Simulation summary

[GGA-PBE] Ga6PN2As3 (space group P31m): atomic volume = 19 A^3/atom
[rev-vdW-DF2] Pd₂Se₃S (space group Pc, no. 7), substitutional arsenic impurity at the selenium site (As_Se) (site 2 of 3), with 16.7% arsenic: cell length a = 6.117 Å, lattice parameter b = 6.174 Å, unit-cell edge length c = 6.115 Å, average bond length at the dopant site (3 nearest neighbors) = 2.492 Å
[GGA-PBE] wurtzite CdTe (space group P6₃mc, no. 186), neutral tellurium vacancy (V_Te), 36-atom supercell, Te-rich conditions (remark: doubtful): formation enthalpy = 2.4 eV
[GGA-PBE] Al6AsNSb4 (space group P3m1): formation energy per atom = -0.1 eV per atom